- barium zinc pyrophosphate (BaZnP2O7) [P-1, triclinic]: DFT (r2SCAN) Bader volume averaged over Ba sites 23.6 Å3, Bader volume averaged over Zn sites 10.1 Å3, Bader volume averaged over P sites 2.8 Å3, Bader volume averaged over O sites 15.0 Å3
- Ta3Fe8In [P3m1, trigonal]: DFT (r2SCAN) Bader volume averaged over Ta sites 15.3 Å3, Bader volume averaged over Fe sites 12.6 Å3, Bader volume averaged over In sites 16.6 Å3
- Y4AlSe3 [Pm-3m, cubic]: DFT (r2SCAN) Bader volume averaged over Y sites 17.0 Å3, Bader volume averaged over Al sites 34.2 Å3, Bader volume averaged over Se sites 32.1 Å3
- NdCu3Fe4O12 [Im-3]: r2SCAN+U Bader volume averaged over Nd sites 14.6 Å3, Bader volume averaged over Cu sites 9.1 Å3, Bader volume averaged over Fe sites 7.3 Å3, Bader volume averaged over O sites 11.0 Å3
- InSiS3 [C2/m, monoclinic]: r2SCAN+rVV10 Bader volume averaged over In sites 18.3 Å3, Bader volume averaged over Si sites 6.2 Å3, Bader volume averaged over S sites 28.3 Å3
- TiIrAl3 [Pm-3m, cubic]: DFT (r2SCAN) Bader volume averaged over Ti sites 11.8 Å3, Bader volume averaged over Ir sites 35.9 Å3, Bader volume averaged over Al sites 9.7 Å3
- manganese sulfate (MnSO4) [C2/c, monoclinic]: r2SCAN+U Bader volume averaged over Mn sites 12.5 Å3, Bader volume averaged over S sites 3.4 Å3, Bader volume averaged over O sites 16.0 Å3
- magnesium sulfide (MgS) [Pmmn, orthorhombic]: DFT (r2SCAN) Bader volume averaged over Mg sites 6.4 Å3, Bader volume averaged over S sites 41.9 Å3